DFT results

r2SCAN meta-GGA run on ordered ScTe₀.₅Se₀.₅ (R3m), R3m order with 55% unlike pairs finished: mass density = 5.369 g cm⁻³, average nearest-neighbor distance = 2.765 angstrom, a-axis length = 7.832 angstrom, lattice parameter c = 20.71 angstrom
r2SCAN meta-GGA run on NbGeO₄ (I4̄) finished: mass density = 2.939 g cm⁻³, a-axis length = 5.515 angstrom, lattice parameter c = 8.528 angstrom
r2SCAN meta-GGA run on VGe2 (Pnma) finished: mass density = 7.156 g cm⁻³, average nearest-neighbor distance = 2.557 angstrom, a-axis length = 6.266 angstrom, lattice parameter b = 3.412 angstrom, lattice parameter c = 8.518 angstrom, mean bond length between the V site and its 9 nearest neighbours = 2.640 angstrom
GGA-PBEsol run on In₂Ga₂Al₃As₇ (R3m) finished: mass density = 4.752 g cm⁻³, average nearest-neighbor distance = 2.476 angstrom, a-axis length = 4.094 angstrom, lattice parameter c = 70.38 angstrom, mean bond length between the As site and its 4 nearest neighbours = 2.511 angstrom
HSE06 hybrid DFT run on NaSeO₄ (P1̄) finished: mass density = 3.149 g cm⁻³, average nearest-neighbor distance = 1.714 angstrom, a-axis length = 5.111 angstrom, lattice parameter b = 5.861 angstrom, lattice parameter c = 6.271 angstrom, mean bond length between the Se site and its 3 nearest neighbours = 1.615 angstrom
HSE06 hybrid DFT run on CuGaSiTe₄ (I4̄) finished: mass density = 5.357 g cm⁻³, average nearest-neighbor distance = 2.553 angstrom, a-axis length = 6.084 angstrom, lattice parameter c = 11.25 angstrom, mean bond length between the Ga site and its 4 nearest neighbours = 2.642 angstrom; vs experiment: CuGaSiTe4 (tetragonal): density 5.32 g/cm³ (experimental density)
r2SCAN meta-GGA run on ordered CsZnSb₀.₅P₀.₅ (P6̄m2) finished: mass density = 4.649 g cm⁻³, average nearest-neighbor distance = 2.949 angstrom, a-axis length = 4.364 angstrom, lattice parameter c = 11.89 angstrom, mean bond length between the Sb site and its 3 nearest neighbours = 2.520 angstrom
HSE06 hybrid DFT run on KAl₂TaO₆ (R3̄) finished: mass density = 5.105 g cm⁻³, average nearest-neighbor distance = 1.906 angstrom, a-axis length = 5.352 angstrom, lattice parameter c = 14.56 angstrom, mean bond length between the K site and its 6 nearest neighbours = 2.596 angstrom